Simulation summary

OH-terminated a-SiO₂ with 1.4 HF/nm² adsorbed (rearranged structure) (lateral cell area of 1.45 nm²) was studied in r2SCAN+rVV10 (remark: a rebuilt layer, which a real surface needn't reach; from a provisional projection; one patch of a glass that a learned potential made), where its mean ICOHP per F-Si bond, added F with 1 Si neighbors equals -8.71 eV and its mean ICOBI per F–Si bond, added F with 1 Si neighbours equals 0.63.